Simulation summary

Task: estimate the DFT (r2SCAN) result for Rb2KAlO3 (Cmme).
Answer: magnetic moment per atom 0.00 μ_B/atom

Q: What does DFT (r2SCAN) give for NiCuAl (Cmcm)?
A: The magnetic moment per atom is 0.00 μ_B/atom.